[r²SCAN+U+rVV10] CsPb2VBr8 [P-1]: effective mass of holes at 6° to the b-axis = 2.2 m_e, hole effective mass at 7° from the c* axis = 6.9 m_e, mh at 2° to the (100) plane normal = 20 m_e
[r2SCAN] Pb7V4O8F18 [P21/c]: mh* along a = 1.9 m_e, hole effective mass along the b axis = 32 m_e